DFT results

Q: What does r2SCAN with spin–orbit coupling give for SrPt₂As₂ [P4/nmm, tetragonal] (r2SCAN structure)?
A: The (ρ₀λ)_a, constant mean free path is 13.3 ×10⁻¹⁶ Ω m², the (ρ₀λ)_c, constant mean free path is 51.5 ×10⁻¹⁶ Ω m² and the ρλ product (constant mean free path, from the direction-averaged conductivity) is 17.6 ×10⁻¹⁶ Ω m².

Task: estimate the PBE0-D3(BJ) result for the gas-phase reaction Ir(acac)(chd) → Ir(chd) + acac (acac: acetylacetonato, chd: 1,3-cyclohexadiene) (remark: not checked against measurements).
Answer: DH_298 (bond dissociation enthalpy) 492.4 kJ mol⁻¹ and reaction entropy at 298 K and 1 bar 223 J/(mol K)

Task: estimate the r2SCAN+rVV10 result for HNEtMe adsorbed on fluorinated α-Al2O3(0001), with 15.3 bridging F per nm² (coverage 0.73 per nm², intact) (remark: not checked against measurements).
Answer: E_ads (negative for stable adsorption) -0.39 eV

Q: What does r2SCAN+rVV10 give for one He atom in porous organosilicate glass (SiCOH) with two methyl groups to three Si (modelled as Si27C18O45H54) (at one cell's bottleneck, centred 2.62 Å from the nearest atom of the undisturbed glass, closest contact He to H 2.72 Å) (remark: the glass is a bond-switching model)?
A: The hop distance over the barrier is 2.8 Å, the max. net displacement of a matrix atom in the diffusion jump is 0.1 Å, the diffusion barrier of that individual hop from its less stable site, with coarser settings is 0.01 eV and the E_m of that single hop from its lower-energy site (coarser settings) is 0.01 eV.

Q: What does scalar-relativistic r2SCAN give for an isolated pair of neutral Nb and Ag atoms (lowest electronic state found)?
A: The ΔE from the lowest to the next-lowest electronic configuration found at R = 0.7 Å is 0.96 eV, the ΔE from the lowest to the next-lowest electronic configuration found at R = 0.8 Å is 0.70 eV, the ΔE from the lowest to the next-lowest electronic configuration found at R = 0.9 Å is 0.91 eV, the ΔE from the lowest to the next-lowest electronic configuration found at R = 1 Å is 0.84 eV, the ΔE from the lowest to the next-lowest electronic configuration found at R = 1.1 Å is 0.58 eV and the ΔE from the lowest to the next-lowest electronic configuration found at R = 1.2 Å is 0.29 eV.

Q: What does optB88-vdW//PBE0-D3(BJ) give for the gas-phase reaction Al(CH3CH(CH2)CH3)2(CH2CHCH2) → AlH(CH3CH(CH2)CH3)(CH2CHCH2) + CH3C(CH2)CH3 (remark: the same calculation in ωB97M-V missed its lab check on main-group barriers; a bond opens before this saddle, over an unknown barrier)?
A: The ΔH‡ at 298 K for one step is 91.0 kJ mol⁻¹.

Q: What does PBE0-D3(BJ)/SMD//B3LYP-D4 give for the Si-O bond-breaking step in wet etching of low-k OSG (modeled by the Si(CH₃)(OH)₂-OH cluster) by aqueous F⁻ (3 further explicit waters, etchant at 1 mol/L, associative path) (remark: this method missed its lab check)?
A: The reactant-complex free energy at 25 °C, referenced to the free reactants is 2.8 kJ mol⁻¹, the Gibbs free energy of the first transition state (Si-F bond formation) relative to the separated reactants at 25 °C is 61.8 kJ mol⁻¹, the ΔG(INT) vs. separated reactants (adduct, 25 °C) is 48.1 kJ mol⁻¹, the Gibbs energy of the Si–O cleavage/H-transfer transition state TS2 at 25 °C relative to the reactants at infinite separation is 84.5 kJ mol⁻¹ and the Gibbs free energy of the product complex relative to the separated reactants at 25 °C is 26.6 kJ mol⁻¹.

Task: estimate the transition-state theory on r2SCAN+rVV10 result for the reaction MoOCl4 → MoOCl3* + Cl* on amorphous WO3 with 4.1 OH per nm² (a model of tungsten's native oxide) (1.46 nm² cell, gas at 10 Pa) (remark: this method missed its lab check on sticking probabilities; one patch of a glass that a learned potential made; the product can fall back, so it assumes a further step that takes 1 s; with estimated vibrations).
Answer: log₁₀ of the net reaction rate per surface site (s⁻¹) at 150 °C, side reactions ignored -0.7, log₁₀ of the net reaction rate per surface site (s⁻¹) at 250 °C, side reactions ignored -3.3, log₁₀ of the net reaction rate per surface site (s⁻¹) at 350 °C, side reactions ignored -5.1 and log₁₀ of the net reaction rate per surface site (s⁻¹) at 450 °C, side reactions ignored -6.4

Q: What does harmonic transition-state theory on r2SCAN+rVV10//rev-vdW-DF2 give for the reaction Al(CH3CH(CH2)CH3)Cl2* → Al(CH3CH(CH2)CH3)Cl* + Cl* on Al/Ir-terminated IrAl(110) (remark: the same calculation in rev-vdW-DF2 missed its lab check on barriers; the saddle has no imaginary mode on a rigid slab)?
A: The log10 k_fwd (s⁻¹) at 200 °C is 10.6, the log10 k_fwd (s⁻¹) at 300 °C is 11.0, the log10 k_fwd (s⁻¹) at 400 °C is 11.3, the log10(k_rev/s⁻¹) at 300 °C, per site at unit coverages is 11.4 and the log10 of the reactive sticking coefficient at 300 °C is 0.0.

Task: estimate the PBEsol on HSE06 geometries result for a vacancy of Si next to interstitial H in 3C-SiC [F-43m] (3C polytype, charge 0, spin 3/2, about C3v symmetry, nucleus: H with 1 C at 1.10 Å, part of the defect, 2.54 Å from the atom with the most spin) (remark: a state with opposed spins is lower; not HSE06's ground state).
Answer: isotropic component of the ¹H hyperfine tensor 8.57 MHz, electron–nuclear dipolar coupling A_dip of ¹H (A∥ = A_iso + 2A_dip) 2.61 MHz and ∫(ρ↑ − ρ↓) dV over the atom's Voronoi cell 0.094 electrons

Task: estimate the LAK on r2SCAN geometries result for an O atom (bonded to 3 In and 1 Zn; 3.37 Å from the defect) at interstitial H (charge -1; as H on metal; nearest metals Zn at 1.7 Å, In at 1.9 Å, Zn at 3.0 Å, Ga at 3.3 Å and Ga at 3.5 Å) in amorphous InGaZnO₄ with a low mass density of 5.53 g cm⁻³ (remark: such values missed their lab check; a learned potential made the glass; usually not the lowest form at this charge).
Answer: C_Q (e²qQ/h) of ¹⁷O -2.06 MHz

Task: estimate the PBEsol result for interstitial Al (Alᵢ) in Zr₄Al₃ [P6/mmm, hexagonal] (remark: the same calculation in r2SCAN missed its lab check on diffusion in compounds; a lower path may exist).
Answer: migration barrier in the basal plane 0.24 eV, basal-plane diffusion activation energy Q, E_f + E_m, stoichiometric composition at 300 °C 4.32 eV, c-axis migration barrier 0.99 eV and activation energy for diffusion along c (formation + migration), stoichiometric crystal at 300 °C 5.07 eV

Q: What does r²SCAN give for a Zn atom (bonded to 4 O at 1.95 to 2.00 Å) in amorphous multicomponent oxide with In, Ga and Zn cations in a mole ratio of 5:1:6 (defect-free, quenched sample 4) (remark: such values missed their lab check; a learned potential made the glass)?
A: The nuclear quadrupole coupling constant C_Q of ⁶⁷Zn is 21.2 MHz and the EFG tensor asymmetry is 0.69.

Task: estimate the rev-vdW-DF2 result for solid C8H20Sb2 (SMILES C[CH2][Sb]([CH2]C)[Sb]([CH2]C)[CH2]C) (molecular crystal, space group P-1, 2 formula units per primitive cell) (remark: this method missed its lab check on differences between like compounds; the crystal's bond lengths may be wrong, to judge by measurements).
Answer: zero-point energy change on sublimation -2.4 kJ mol⁻¹

Task: estimate the B2GP-PLYP-D3(BJ)//ωB97X-D3(BJ) result for gaseous NHEt (name: ethylaminyl radical) (remark: not checked against measurements).
Answer: ionisation energy (vertical) 10.28 eV, adiabatic ionization potential with rearrangement of the cation 5.31 eV, vertical first electron affinity 0.36 eV and anion vertical electron detachment energy (VEDE) 0.56 eV

Q: What does LDA give for monoclinic (P21/c) ZrO2 with Sc on 12.5% of the cation sites and F on 6.25% of the anion sites (stress-free, one quasi-random Zr28Sc4O60F4 cell) (remark: not checked against measurements)?
A: The mean electronic dielectric constant is 5.09.

Task: estimate the RPBE result for Si at the Σ3 (112)[11̄0] symmetric tilt grain boundary of bcc W (one solute atom per 0.74 nm²) (remark: only its sign in r2SCAN was checked against measurements).
Answer: free-surface minus interface segregation energy per solute atom (Rice-Wang, negative = embrittling), with the most stable site on either fracture surface -1.65 eV

Q: What does RPBE//rev-vdW-DF2 give for H₂* dissociation to 2 H* on Ir(111) pre-covered with 13.6 F atoms/nm² (1.03 nm² cell)?
A: The barrier height from the adsorbed reactant to the transition state is 0.35 eV, the activation energy of the reverse reaction from the separately adsorbed products is 0.33 eV and the transition-state energy relative to the gas-phase reactant is -0.14 eV.

Task: estimate the r²SCAN result for wurtzite ZnO alloyed with Mg at 16.7% of the cation sites ((0001) film at +2% biaxial strain, one quasi-random Zn40Mg8O48 cell, uniform polarization reversal through the layered hexagonal structure) (remark: not checked against measurements).
Answer: polarization switching barrier 130.2 meV per formula unit and energy difference between the reversed and initial states at fixed dopant positions -0.1 meV per formula unit

Q: What does ωB97M-V//ωB97X-D3(BJ) give for gaseous Al(NEt2)3 (name: tris(diethylamido)aluminium) (remark: not checked against measurements; the ion is at best metastable)?
A: The adiabatic electron affinity (EA_a) is -0.33 eV and the anion vertical electron detachment energy (VEDE) is 0.65 eV.

Q: What does HSE06 on r2SCAN+rVV10 geometries give for ZrO₂ (polar orthorhombic Pca2₁) doped with Sr on 3.12% of the cation sublattice and charge-balanced by vacancies on 1.56% of O sites ((001) film at +1% biaxial strain, one quasi-random Zr31SrO63 cell, uniform polarization reversal with oxygen crossing the cation planes, through Pbcm) (remark: not checked against measurements)?
A: The polarization switching barrier is 167.2 meV per formula unit.

Task: estimate the r2SCAN with half a core hole result for an O atom (neighbours Ga at 1.88 Å (which has 4 O), Ga at 1.89 Å (4 O), Zn at 1.99 Å (4 O)) in amorphous multicomponent oxide with In, Ga and Zn cations in a mole ratio of 2:1:2 (defect-free, quenched sample 1, 1 eV broadening, energy scale calibrated to ZnO's measured peak) (remark: not checked against measurements; a learned potential made the glass).
Answer: O K-edge absorption cross section at the 1st of 3 peaks 1.31 Mb, peak absorption cross section at the oxygen K edge (2nd peak out of 3) 1.40 Mb and σ_abs at the 3rd of 3 O K-edge peaks 0.48 Mb

Q: What does scalar-relativistic LDA give for a neutral Y atom interacting with a neutral Os atom in vacuum (lowest electronic state found, head-on collision, by centre-of-mass energy) (remark: not checked against measurements)?
A: The distance of closest approach at 300 eV is 0.939 Å, the distance of closest approach at 1000 eV is 0.705 Å and the distance of closest approach at 3000 eV is 0.519 Å.

Task: estimate the rev-vdW-DF2 result for Al(N(CH₃)₂)I* → AlI* + N(CH₃)₂* on the Al-terminated γ-TiAl(110) surface.
Answer: TS Al···N distance (bond cleavage) 3.41 Å, magnitude of the imaginary frequency at the transition state in the rigid-slab approximation 65 1/cm, net Bader charge on the adsorbate in the activated complex -1.14 e and change in forward activation energy on including zero-point energy -0.04 eV

Q: What does PBEsol give for a single Co adatom on bare α-quartz SiO2(0001), closed by siloxane bridges (remark: the same calculation in r2SCAN+rVV10 missed its lab check on barriers)?
A: The minimum activation energy for surface diffusion by hopping is 0.094 eV and the surface migration energy by the hopping mechanism, second easiest direction is 0.101 eV.

Task: estimate the r²SCAN result for interstitial fluorine in amorphous indium gallium zinc oxide (In:Ga:Zn = 1:1:4) (charge -1, as a fluoride ion, with F bonded to Zn at 1.96 Å, Zn at 2.03 Å) (remark: a learned potential made the glass).
Answer: highest harmonic wavenumber of the defect with the host atoms frozen 345 1/cm and Bader charge q_Bader of that F -0.79 e

Q: What does r2SCAN on HSE06 geometries give for the In-In pair (In(Si)–In(Si)) in diamond cubic Si (charge -1, spin 1/2, about D3d symmetry, nucleus: Si with 4 Si at 2.34 to 2.36 Å, 5.83 Å from the atom with the most spin, mean of 6 alike) (remark: the isotropic part lacks core polarization)?
A: The isotropic ²⁹Si hyperfine parameter A_iso is -14.7 MHz and the ²⁹Si anisotropic HFCC A_aniso (A∥ = A_iso + 2A_aniso) is -1.81 MHz.

Q: What does r2SCAN ΔSCF on r2SCAN+rVV10 geometries give for a Ru atom (bonded to 4 O, and to N of the surface) of intact adsorbed RuO4 on bare TiN(100) (coverage 0.86 per nm²) (remark: its lab check passed, but had no case like this; partly dissociated, with a bond stretched by over 18%; its calibration, in a metal, may not carry over; less sure for a transition metal in a compound)?
A: The Ru 3d5/2 BE (vs. E_F, one-point calibration to experiment) is 280.48 eV.

Q: What does r2SCAN-D4/SMD//B3LYP-D4 with no outer waters give for [Hf(OH)₂(H₂O)₆]²⁺ + C₃H₄O₄ = [Hf(C₃H₂O₄)(H₂O)₆]²⁺ + 2 H₂O (aqueous) (ligand, in any protonation state: malonate) (remark: not checked against measurements, and ωB97M-V/SMD's mean absolute error on binding constants is 8.1 log units)?
A: The log K_eq at 25 °C is 6.1.

Q: What does harmonic transition-state theory on rev-vdW-DF2 give for HCl(ads) → Cl(ads) + H(ads) on Mo(110) at 5.3 nm⁻² C precoverage (1.12 nm² cell) (remark: this method missed its lab check on clean surfaces' barriers; an adsorbed state may be short-lived; the layer has a lower arrangement that the search missed; the saddle is mainly another motion than the bond's breaking)?
A: The log10 k_fwd (s⁻¹) at 200 °C is 12.3, the log10 k_fwd (s⁻¹) at 300 °C is 12.4 and the log10 k_fwd (s⁻¹) at 400 °C is 12.5.

Task: estimate the binary-encounter-Bethe (BEB) theory on Hartree-Fock orbitals with an ωB97M-V threshold result for gaseous Sn(OH)(acac) (name: (acetylacetonato)(hydroxo)tin) (remark: not checked against measurements).
Answer: maximum total EI cross section 18.5 Å² and energy of the electron-impact ionisation cross-section maximum 80 eV

Q: What does scalar-relativistic r2SCAN give for an isolated pair of neutral N and Ar atoms (lowest electronic state found, classical scattering by the repulsive part of the potential, by centre-of-mass energy) (remark: not checked against measurements)?
A: The σ_MT(E = 100 eV) is 2.06 Å², the σ_MT(E = 300 eV) is 1.17 Å², the σ_MT(E = 1000 eV) is 0.483 Å² and the σ_MT(E = 3000 eV) is 0.189 Å².